First-principles data

1. orthorhombic In<sub>2</sub>H<sub>2</sub>ClF<sub>3</sub> (Fmmm): DFT (PBE) mean distance from Cl to its 2 nearest neighbours 2.542 Å